DFT results

Crystal & Case & Method & Remark & Result \\
\hline
Mo (110), bare & reaction butanal → C4H7O* + H* (by C-H scission), 1.12 nm² surface unit cell, gas-phase pressure of 10 Pa & transition-state theory on r2SCAN+rVV10 & this method missed its lab check on sticking probabilities & Arrhenius E_a of the reaction from the adsorbed state at 250 °C 0.19 eV; log10 of the pre-exponential factor for the reaction from the adsorbed state in s⁻¹ at 250 °C 13.1; log10 of the forward rate constant from the adsorbed state (s⁻¹) at 250 °C 11.3; log10 k_r (reverse reaction, k_r in s⁻¹) at 250 °C 7.8; base-10 logarithm of the reactive sticking coefficient, 250 °C 0.0 \\
perovskite (SrTiO₃)_4 containing 3 substitutional Ba at Sr positions & lowest arrangement found, (001) film clamped to the lattice of SrRuO3, space group P4mm, pseudocubic axes a ≤ b & r2SCAN+rVV10 & not checked against measurements; for one orientation of the dopants; omits the quantum motion that keeps real SrTiO3 non-polar; includes local shifts around the defects & average polar displacement of Ti along a 0.000 Å; average polar displacement of Ti along b 0.000 Å; average c-axis polar displacement of titanium atoms 0.173 Å \\